DFT results

formula & space group & system & method & remark & result \\
\hline
bare Mo(110) & - & ordered monolayer of the carboxylic acid C13H23F3O2 (R-COOH → RCOO* + ½ H2, R = 12,12,12-trifluorododecyl) & optB88-vdW on rev-vdW-DF2 geometries & this kind of calculation missed its lab check; at one density or more, a carboxylate has bent over, and binds through its carbon too & packing density with the lowest energy per molecule (out of 3.58, 4.09 and 4.77) 3.58 molecules/nm² \\
ditantalum nitride & P-31m & Co on the N site, the lowest of the inequivalent sites, rich limits set by the pure elements or spontaneous vacancies, ignoring other compounds & PBEsol on r2SCAN geometries & not checked against measurements & solution energy (Ta-rich, Co from bulk Co) 2.61 eV; solution energy (N-rich, Co from bulk Co) 5.78 eV \\
a-SiO$_2$ (4.1 OH/nm²) & - & reaction O-H* + AlMe2(OiPr) → O-AlMe2* + iPrOH (AlMe2(OiPr) = isopropoxodimethylaluminium) at a full inhibitor layer of (dimethylamino)trimethylsilane (bound by SiMe3(NMe2) + H* → SiC3H9* + C2H7N; 2.8 per nm²), 1.45 nm² cell, gas at 10 Pa & transition-state theory on rev-vdW-DF2//r2SCAN+rVV10 & not checked against measurements; one patch of a glass that a learned potential made; the slab has a lower form; with estimated vibrations & Arrhenius activation energy of the reaction from the adsorbed state (250 °C) 0.75 eV; log10 of the rate constant of the reaction from the adsorbed state in s⁻¹ (250 °C) 1.8; log10 of the reverse rate constant in s⁻¹ (250 °C) 5.8; log10 of the reaction probability per collision (250 °C) -11.9 \\
amorphous In-Zn-O with In:Zn = 1:5 & - & O atom (of a hydroxyl; neighbours Zn at 1.96 Å (which has 4 O), Zn at 2.03 Å (4 O), In at 2.46 Å (4 O); H at 0.976 Å; 0.98 Å from the defect) at interstitial H (charge -1; as a hydroxyl; nearest metals Zn at 2.3 Å, Zn at 2.4 Å, Zn at 2.4 Å, Zn at 2.5 Å and In at 2.8 Å) & HSE06 ΔSCF on r2SCAN geometries & a learned potential made the glass; it may ionize in a larger cell; metals trap two of the electrons, and in HSE06 such forms are almost never as stable as charge +1; without the cell's charged background, about 0.2 eV higher per unit of positive charge & core-level O 1s binding-energy shift (relative to its element's mean in the defect-free film) 1.05 eV \\
ZB AlN containing silicon dopants on 6.25% of cation sites and compensating cation vacancies at a site fraction of 2.08% & - & stress-free, one quasi-random Al44Si3N48 cell & r2SCAN+rVV10 & not checked against measurements & lattice constant a 4.354 Å \\
cyclo[CH$_2$CH$_2$CH$_2$CH$_2$CH$_2$CH$_2$CHCH]* → cyclo[CH$_2$CH$_2$CH$_2$CHCH$_2$CH$_2$CHCH]* + H* on Cu(111) & - & - & RPBE//rev-vdW-DF2 & - & energy of the transition state relative to the gas-phase reactant 2.25 eV \\
the gas-phase dissociative electron attachment e⁻ + Se(SiH3)Cl → SeCl + SiH3⁻ & - & - & B2GP-PLYP-D3(BJ)//ωB97X-D3(BJ) & not checked against measurements & thermochemical threshold energy at 0 K 1.74 eV \\
β-Si$_3$N$_4$(0001) surface with 6.0 NH$_2$ and 6.0 NH groups per nm² & - & etch step (*N)2SiF2 + H2(g) → (*N)SiHF2 + *NH (H2 breaking the Si-N back bond; once the site has reacted with 1 HF; the site also has a dative bond to *NH2), 1.50 nm² cell & transition-state theory on ωB97M-V//r2SCAN+rVV10 & r2SCAN+rVV10 missed its lab check on barriers & log10 of the rate of crossing the barrier in s⁻¹ (from the gas at 1 Torr, per free site, 25 °C) -28.1; log10 of the rate of crossing the barrier in s⁻¹ (from the gas at 1 Torr, per free site, 250 °C) -14.6; log10 of the rate of crossing the barrier in s⁻¹ (from the gas at 1 Torr, per free site, 600 °C) -7.4 \\
two-atom system of uncharged Sc and Rb in free space & - & lowest electronic state found, relative to the separate atoms & scalar-relativistic PBE0 & not checked against measurements & interaction energy (0.25 Å apart) 8353.1 eV; interaction energy (0.3 Å apart) 5478.1 eV; interaction energy (0.35 Å apart) 3813.7 eV; interaction energy (0.4 Å apart) 2655.5 eV; interaction energy (0.45 Å apart) 1873.2 eV; interaction energy (0.5 Å apart) 1364.9 eV \\
cobalt monosilicide & P2$_1$3 & freestanding 0.66-nm-thick (100)-oriented thin film, 12 atomic layers, both faces Co/Si-terminated and cut 0.87 Å above the next Co/Si layer, with 5.2 F atoms/nm² adsorbed in an ordered layer on the top face & PBEsol on rescaled r2SCAN geometries & not checked against measurements & adsorption energy per F atom (against ½ F2, negative if bound, without zero-point energy) -3.79 eV \\
clean GaAs(001)-c(4×4)β & - & reaction As4(g) → As4* (adsorption of a growth species), 1.28 nm² cell & rev-vdW-DF2//r2SCAN+rVV10 & not checked against measurements & adsorption energy (negative if bound) -0.55 eV \\
electron-impact dissociative attachment of PFBr gas forming PBr and F⁻ & - & - & PBE0-D3(BJ)//ωB97X-D3(BJ) & not checked against measurements & thermochemical threshold energy at 0 K 1.48 eV \\
gaseous GeCl2Br2 & - & name: dibromodichlorogermane & ωB97M-V//ωB97X-D3(BJ) & - & vertical ionization energy 11.07 eV \\
Na_i in a-SiBCN:H (8% H) & - & Fermi level at mid-gap & r2SCAN meta-GGA & not checked against measurements; the glass is a bond-switching model; the guest binds to a flaw of the glass in some cells & most stable charge state 1 e \\
low-density amorphous InGaZnO$_4$ (5.53 g/cm³) & - & O atom (bonded to 3 In and 1 Zn; to 3 In without the defect; 3.46 Å from the defect) at an O vacancy (charge 0; the missing O was bonded to 2 In and 1 Ga; nearest metals Ga at 1.8 Å, In at 1.8 Å, In at 2.7 Å, Ga at 2.9 Å and Zn at 3.3 Å) & LAK on r2SCAN geometries & such values missed their lab check; a learned potential made the glass & quadrupole coupling C_Q of ¹⁷O 1.66 MHz \\
S substituting for Al at the coincidence interface of Al3Sc(111) with N-terminated TiN(111) & - & one solute atom per 0.87 nm², matched at 1:4 surface cells, rotated by 0°, TiN strained by -3.4% and -3.4% & r2SCAN meta-GGA & this method missed its lab check; an idealized interface, with no sites tried inside the TiN; the conductor would break within itself first & Rice-Wang change in the work of separation per solute atom (negative if embrittling) (solute on the TiN fracture surface) 1.47 eV; change in the work of separation per area (solute on the TiN fracture surface) 0.27 J/m² \\
O vacancy in amorphous In–Ga–O with a cation ratio In:Ga of 1:5 & - & 180-atom sample no. 7, Fermi level at the conduction band minimum, against ½O2 & HSE06 hybrid DFT & a learned potential made the glass; not checked against measurements & formation energy at the most stable site (charge +2) 2.90 eV; formation energy at the most stable site (charge 0) 2.88 eV \\
gaseous TaCl4⁻ & - & triplet, anion of: tantalum tetrachloride & ωB97X-D3(BJ) & a ground state's spin is unsure & Hirshfeld charge on the Ta atom 0.31 e; Hirshfeld charge on each Cl atom -0.33 e; Hirshfeld spin population on the Ta atom 1.58; Hirshfeld spin population on each Cl atom 0.11 \\
β-silicon carbide & - & Y on the C site, charge +3, Y relaxed off the site & HSE06 (partly with r2SCAN force constants) + T-matrix & not checked against measurements; the defect's scattering is probably a little low; a weak resonance can come from the cell's size; from a small supercell, whose images affect the defect strongly & resonant phonon-scattering frequency 2.4 THz \\
AlHF adsorbed on CoAl(110) exposing both Al and Co atoms & - & - & rev-vdW-DF2 & - & net Bader charge on the adsorbate 0.57 e; work function change on adsorption (one adsorbate per 0.91 nm²) 0.43 eV; highest harmonic wavenumber of the adsorbate 1771 cm-1 \\
Si(nPr)(OMe)3 adsorbed on bare α-MoO3(010) & - & coverage 0.77 per nm², intact & ωB97M-V//r2SCAN+rVV10 & not checked against measurements; at best metastable, as a reacted form is lower in r2SCAN+rVV10 & adsorption energy (negative if bound) -0.55 eV \\
NH* → H* + N* on Al-terminated Al$_3$Ta(110) & - & - & RPBE//rev-vdW-DF2 & - & activation barrier from the adsorbed reactant 1.71 eV \\
reaction FeOCl$_2$(g) + e⁻ → FeOCl⁺(g) + Cl(g) + 2e⁻ & - & - & r2SCAN-D4//ωB97X-D3(BJ) & not checked against measurements & thermochemical threshold energy at 0 K 12.82 eV \\
perovskite LaLuO3 & - & (001) film at +1% biaxial strain, space group P21/m, pseudocubic axes a ≤ b & DFT-LDA & the same calculation in r2SCAN+rVV10 missed its lab check; r2SCAN+rVV10 missed a lab check of how strain shifts anatase's soft mode & soft-mode frequency along a 130 cm-1; soft-mode frequency along b 88 cm-1; soft-mode frequency along c 130 cm-1; soft-mode share of the ionic permittivity along a 0.20; soft-mode share of the ionic permittivity along b 0.38; soft-mode share of the ionic permittivity along c 0.23 \\